First-principles data

Calculations on gaseous Ti(C8H9)(C7H7) (C8H9 has SMILES C=CCc1ccc[cH-]1, C7H7 has SMILES C1=CC=C[CH-]C=C1) (from the crystal with space group P21/c, 4 formula units per primitive cell, hypothetical packing copied from the Zr analogue, an ordered model of a disordered crystal) with r2SCAN on geometries relaxed in each spin yield an energy of the S = 1 state relative to the S = 0 state of 101 kJ/mol.
With r2SCAN on geometries relaxed in each spin, we obtain for gaseous Ti(C17H29)(C7H7) (C17H29 has SMILES CC(C)c1c[c-](C(C)C)c(C(C)C)c1C(C)C, C7H7 has SMILES C1=CC=C[CH-]C=C1) (from the crystal with space group P21/c, 4 formula units per primitive cell, hypothetical packing copied from the Zr analogue) an energy of the S = 1 state relative to the S = 0 state of 94 kJ/mol.
Calculations on gaseous Ti(C18H24N2)(NMe2)2 (C18H24N2 has SMILES CC1(C)CC(C)(C)CC(c2ccc[n-]2)(c2ccc[n-]2)C1) (from the crystal with space group P21/c, 4 formula units per primitive cell) with r2SCAN on an unrelaxed geometry taken from a crystal yield an energy of the S = 1 state relative to the S = 0 state of 245 kJ/mol.
Calculations on gaseous Y(C5Me5)2(C6H8N) (C6H8N has SMILES Cc1ccc(C)[n-]1) (from the crystal with space group P21/c, 4 formula units per primitive cell) with r2SCAN on an unrelaxed geometry taken from a crystal yield an energy of the S = 1 state relative to the S = 0 state of 264 kJ/mol.
Calculations on gaseous Ti(C7H7)(C5H5) (C7H7 has SMILES C1=CC=C[CH-]C=C1) (from the crystal with space group Pnma, 4 formula units per primitive cell, hypothetical packing copied from the Zr analogue) with r2SCAN on geometries relaxed in each spin yield an energy of the S = 1 state relative to the S = 0 state of 102 kJ/mol.
With r2SCAN on geometries relaxed in each spin, we obtain for gaseous W(C6H6)2 (from the crystal with space group Pa-3, 4 formula units per primitive cell, hypothetical packing copied from the Cr analogue) an energy of the S = 1 state relative to the S = 0 state of 129 kJ/mol.
Calculations on gaseous Ti(C12H23P)2Cl4 (C12H23P has SMILES C1CCC(PC2CCCCC2)CC1) (from the crystal with space group P21/c, 2 formula units per primitive cell) with r2SCAN on an unrelaxed geometry taken from a crystal yield an energy of the S = 1 state relative to the S = 0 state of 217 kJ/mol.
Calculations on gaseous Ti(C14H19)Cl3 (C14H19 has SMILES CC1=C(C)C(C)c2c1c(C)[c-](C)c2C) (from the crystal with space group P212121, 4 formula units per primitive cell) with r2SCAN on an unrelaxed geometry taken from a crystal yield an energy of the S = 1 state relative to the S = 0 state of 211 kJ/mol.
Calculations on gaseous Co(C14H24N2)(C5H5) (C14H24N2 has SMILES C(C=NC1CCCCC1)=NC1CCCCC1) (from the crystal with space group P-1, 2 formula units per primitive cell) with r2SCAN on an unrelaxed geometry taken from a crystal yield an energy of the S = 1 state relative to the S = 0 state of 85 kJ/mol and an energy of the S = 2 state relative to the S = 0 state of 182 kJ/mol.
With r2SCAN on an unrelaxed geometry taken from a crystal, we obtain for gaseous Mo(C6H6)2 (from the crystal with space group Pa-3, 4 formula units per primitive cell, hypothetical packing copied from the Cr analogue) an energy of the S = 1 state relative to the S = 0 state of 164 kJ/mol.
With r2SCAN on an unrelaxed geometry taken from a crystal, we obtain for gaseous Mo2(iPr-amd)2(OAc)2 (from the crystal with space group P-1, 1 formula unit per primitive cell) an energy of the S = 1 state relative to the S = 0 state of 146 kJ/mol, an energy of the S = 2 state relative to the S = 0 state of 467 kJ/mol and an energy of the S = 3 state relative to the S = 0 state of 780 kJ/mol.
With r2SCAN on an unrelaxed geometry taken from a crystal, we obtain for gaseous Ti(C5H4Me)2Cl2 (from the crystal with space group Pnma, 4 formula units per primitive cell, hypothetical packing copied from the Hf analogue) an energy of the S = 1 state relative to the S = 0 state of 188 kJ/mol.
Calculations on gaseous Mo(iPr-guan)(C3H7N)Cl3 (C3H7N has SMILES CC(C)[N-2]) (from the crystal with space group P-1, 2 formula units per primitive cell, hypothetical packing copied from the W analogue, an ordered model of a disordered crystal) with r2SCAN on an unrelaxed geometry taken from a crystal yield an energy of the S = 1 state relative to the S = 0 state of 154 kJ/mol.
With r2SCAN on an unrelaxed geometry taken from a crystal, we obtain for gaseous Zr(C17H29)(C7H7) (C17H29 has SMILES CC(C)c1c[c-](C(C)C)c(C(C)C)c1C(C)C, C7H7 has SMILES C1=CC=C[CH-]C=C1) (from the crystal with space group P21/c, 4 formula units per primitive cell) an energy of the S = 1 state relative to the S = 0 state of 180 kJ/mol.
With r2SCAN on an unrelaxed geometry taken from a crystal, we obtain for gaseous Nb2(C6H7P)4Cl8 (C6H7P has SMILES Pc1ccccc1) (from the crystal with space group Pbca, 4 formula units per primitive cell) an energy of the S = 1 state relative to the S = 0 state of 179 kJ/mol, an energy of the S = 2 state relative to the S = 0 state of 502 kJ/mol and an energy of the S = 3 state relative to the S = 0 state of 830 kJ/mol.
Calculations on gaseous W2Br8S2 (from the crystal with space group P21/c, 2 formula units per primitive cell) with r2SCAN on an unrelaxed geometry taken from a crystal yield an energy of the S = 1 state relative to the S = 0 state of 157 kJ/mol, an energy of the S = 2 state relative to the S = 0 state of 311 kJ/mol and an energy of the S = 3 state relative to the S = 0 state of 559 kJ/mol.